Computed values

- B2 NiMn: PBEsol+SOC net magnetization 2.14 μB/atom
- FePd$_{3}$Ni$_{4}$ (Immm): MS-B86bl net magnetization 0.93 μB/atom
- body-centered cubic nickel: DFT-LDA net magnetization 0.00 μB/atom; vs expt.: Ni (bcc, Im-3m): saturation moment per atom = 0.52 μB (film, grown on GaAs(100), thickness up to 3.5 nm)
- HfTiVTe$_{6}$ (P3m1), +0.8% isotropic strain within the (0001) plane: rev-vdW-DF2 net magnetization 0.13 μB/atom
- VMnFeMg (F-43m): r2SCAN meta-GGA (remark: doubtful) net magnetization 0.98 μB/atom
- Ru$_{3}$Rh$_{4}$Co (Amm2): DFT (PBEsol) net magnetization 0.00 μB/atom
- Cu$_{2}$Sc$_{3}$AlO$_{8}$ (R-3m): r2SCAN meta-GGA net magnetization 0.14 μB/atom
- Ba6Ni5O15 (R32), at 3 GPa: BEEF-vdW net magnetization 0.08 μB/atom
- CoPd$_{5}$ (Cmmm): TPSS (remark: doubtful: the cells may be in different spin or electronic states, so their differences needn't come from the stated change) net magnetization 0.64 μB/atom
- Fe$_{4}$Ni$_{3}$ (I4/mmm): DFT (PBEsol) net magnetization 1.62 μB/atom
- FeNi$_{4}$Zn$_{3}$ (P4/mmm), -1% isotropic strain within the (001) plane: r2SCAN meta-GGA net magnetization 0.47 μB/atom
- BaMoH$_{6}$ (R-3m): r²SCAN-L net magnetization 0.29 μB/atom
- SrMnZnP (P4/nmm): DFT (PBEsol) net magnetization 0.34 μB/atom
- LiMgFeO3 (Imm2), -1.5% uniaxial strain along [001]: SCAN net magnetization 0.00 μB/atom
- MnHgBr$_{2}$ (C2/m), keeping the MnHgCl$_{2}$ lattice: DFT (PBEsol) net magnetization 0.00 μB/atom
- UPt$_{2}$In (I4/mmm): rev-vdW-DF2 net magnetization 0.00 μB/atom